DFT results

Ca8As5P in I-4 by DFT (LDA) => density of states within about 0.4 eV of the Fermi energy 0.672 states/eV per atom
TaW2B6 in R-3m by hybrid DFT (HSE06) => density of states within about 0.4 eV of the Fermi energy 0.251 states/eV per atom